PBEsol gives LaSbIn2O6 (space group R32) (remark: without LO-TO splitting) a maximum zone-center phonon frequency (no LO-TO splitting) of 617 1/cm.